Simulation summary

r2SCAN meta-GGA gives the (001) surface of Ag2Cr2GeS6 [C2/m] (ending in half a plane of Ag over 3 S) a tensile surface stress averaged over directions of -0.5 N/m.
r2SCAN meta-GGA gives the (101) surface of L10 NiCu [P4/mmm] (top layer NiCu, then NiCu) a tensile surface stress averaged over directions of 2.0 N/m.
r2SCAN meta-GGA gives the (100) surface of Nb5Si3 [I4/mcm] (ending in Nb over Si) a tensile surface stress averaged over directions of 2.5 N/m.
r2SCAN meta-GGA predicts that the (100) surface of Ba2Ru3O9 (barium ruthenium oxide) [I23] (top layer half a layer of Ba, then half a layer of O, half a layer of O, half a layer of Ba and RuO3) has a tensile surface stress averaged over directions of 0.7 N/m.
r2SCAN meta-GGA gives the (0001) surface of LaNiO3 (lanthanum nickel oxide) [R-3c] (top layer half a layer of Ni, then LaO3) a tensile surface stress averaged over directions of 0.5 N/m.
r2SCAN+rVV10 predicts that the (102) surface of Sn2Te3 (tin telluride) [Pnma] (top layer Sn, then Te) has a tensile surface stress averaged over directions of 0.6 N/m.
r2SCAN meta-GGA gives the (111) surface of Heusler Ru2TiSn [Fm-3m] (top layer half a layer of Ti, then Ru) a tensile surface stress averaged over directions of -0.4 N/m.
r2SCAN meta-GGA predicts that the (011) surface of CuMnCrO4 [Imma] (ending in half a plane of Mn over Cu) has a tensile surface stress averaged over directions of -1.0 N/m.
r2SCAN+rVV10 gives the (001) surface of C6H16Ag2Cl4N2 [P21/c] (top layer Cl, then H) a tensile surface stress averaged over directions of 0.0 N/m.
r2SCAN meta-GGA gives the (100) surface of BiO2 (bismuth oxide) [C2/c] (top layer half a layer of Bi, then O) a tensile surface stress averaged over directions of -1.3 N/m.
r2SCAN+rVV10 gives the (100) surface of RbAuSe (rubidium gold selenide) [Cmcm] (top layer RbAuSe, then RbAuSe) a tensile surface stress averaged over directions of 0.2 N/m.
r2SCAN meta-GGA predicts that the (100) surface of HfIn [P4/mmm] (ending in half a plane of In over Hf) has a tensile surface stress averaged over directions of 0.8 N/m.
r2SCAN+rVV10 gives the (0001) surface of RbYTe2 (rubidium yttrium telluride) [P63/mmc] (top layer half a layer of Rb, then Te) (remark: The ionisation energy lies outside the usual range, so it may be wrong) a tensile surface stress averaged over directions of -0.1 N/m.
r2SCAN meta-GGA gives the (110) surface of C15 NbCr2 [Fd-3m] (top layer half a layer of Cr, then NbCr) a tensile surface stress averaged over directions of 3.6 N/m.
r2SCAN meta-GGA gives the (110) surface of intermetallic Ti3W [Fm-3m] (top layer Ti3W, then Ti3W) a tensile surface stress averaged over directions of 0.8 N/m.
r2SCAN meta-GGA predicts that the (10-1) surface of Ca2Bi2O2S3 [C2/m] (top layer Ca, then O) has a tensile surface stress averaged over directions of -0.3 N/m.